At the r2SCAN+rVV10 level, tetragonal Ru2Nb4C [P4/mmm, #123] shows a volume of 15.0 Å³/atom.

According to r2SCANh, orthorhombic Hf3Ba2O8 [Cmmm, #65] has a volume of 14.3 Å³/atom.